Compound	Case	Theory	Remark	Cl 2p3/2 core-level binding energy (CLBE, from the surface's pre-adsorption vacuum level, aligned to one measured peak) [eV]
fluorinated monoclinic HfO2(-111), with 18.3 F per nm²	Cl atom (bonded to Mo; one of 4 alike) of intact adsorbed MoOCl4, coverage 0.76 per nm²	HSE06 ΔSCF on r²SCAN+rVV10 geometries	its lab check passed, but had no case like this; the surface is metastable, as it has a lower form	204.69